Compound & Symmetry & Method & Remark & Hole mass (harmonic mean over directions) [m_e] \\
\hline
CaHF & F-43m & LDA & - & 2.200 \\
ScBN2 & R-3m & r2SCAN+D3(BJ)-ATM & - & 0.497 \\
In6TeO12 & R-3 & GGA-PBE & doubtful & 1.670 \\
ordered ScIn0.5Ga0.5O3 & P-6m2 & GGA-PBE & - & 1.208 \\